| Formula | Case | Theory | Remark | Stable net charge for a Fermi energy anywhere between the band edges of the MoS₂ monolayer [e] |
|---|---|---|---|---|
| near-interface V_O, amorphous HfO₂ on 1L MoS₂ | at a depth of 1.1 Å in amorphous HfO₂ from interface 1 | r2SCAN+rVV10 | one site in one model; shallow levels aren't counted; the defect moves or rebonds away from this site; a lower structure may be missing | 2 |
| Al2=O• dangling bond near the a-Al₂O₃/1L MoS₂ interface | at a depth of 1.7 Å in amorphous Al₂O₃ from interface 1 | r2SCAN+rVV10 | one site in one model; shallow levels aren't counted | -1 |